Calculated properties

Within GGA-PBEsol, trigonal CoGe2MnRu2 [P3m1] (lattice fixed to that of MnFe2CoGe2) is found to have a density of states N(E) averaged over approximately EF ± 0.2 eV of 0.417 states/eV per atom, a spin polarization near EF of 78.49 % and a largest local spin magnetic moment μ_spin of 2.859 μB.